Simulation summary

compound  space group  system  functional  remark  density of states within about 0.2 eV of the Fermi level [states/eV per atom]
Ag7Cu2(100) slab  P-1, #2  14.4 Å film  DFT-HSE06  doubtful: a label or description may not fit the structure that was computed  0.219
AuCuSn2(10-10) slab  P-3m1, #164  7.3 Å film  DFT-r2SCAN  -  0.511